Simulation summary

Formula	Space group	Theory	Remark	Result
Ga<sub>2</sub>LaNi<sub>4</sub>Y	No. 187	HSE12s	-	density of states N(E) averaged over approximately E<sub>F</sub> ± 0.2 eV 0.471 states/eV per atom; arithmetic mean of the Voigt and Reuss shear moduli 36.42 GPa; VRH-averaged elastic modulus E 96.89 GPa; elastic modulus C<sub>11</sub> 179.6 GPa; elastic modulus C<sub>12</sub> 88.25 GPa; elastic modulus C<sub>13</sub> 54.41 GPa
AlMgNbRu	No. 216	DFT-PBEsol	doubtful	static dielectric constant κ 55